Computed values

When tetragonal CsLiCoF₄ (space group #123) is calculated with GGA-PBE, the magnetization M is 0.0 Bohr magnetons per atom.

We ran GGA-PBE on orthorhombic WCrO₄ (space group #65) (under uniaxial strain of +0.5% in the [001] direction) and found that its magnetization M is 0.0 Bohr magnetons per atom.